Calculated properties

Formula  Case  Functional  Remark  Result
NiAl(110) with 6.5 Cl per nm² on its terrace  etch step *AlCl + *Cl → AlCl2(g) (the Al is an adatom, and takes Cl from the terrace), 0.92 nm² cell  r2SCAN+rVV10  not checked against measurements; the open-shell product is less sure  overall activation energy with desorption included, taken as the largest climb from any state to a later one 3.14 eV
inward diffusion of C at the Al/Sc-terminated Al3Sc(111) surface  1.1 C atoms/nm², from its most stable site up to 2.15 Å deep to that 2.15 to 4.3 Å deep  RPBE on rescaled rev-vdW-DF2 geometries  not checked against measurements  overall energy barrier without zero-point correction 1.91 eV